First-principles data

O-precovered W(110) (θ = 0.5 ML, threefold hollows, 2×1 structure), MoO2Cl2 adsorbed on a full inhibitor layer of (dimethylamino)trimethylsilane (bound by SiMe3(NMe2) → SiC3H9* + C2H6N*; 1.2 per nm²), less one molecule per cell,, slab cell with a surface area of 1.70 nm²
functional: rev-vdW-DF2//r2SCAN+rVV10
remark: not checked against measurements
molecular adsorption energy (negative if bound): -1.87 eV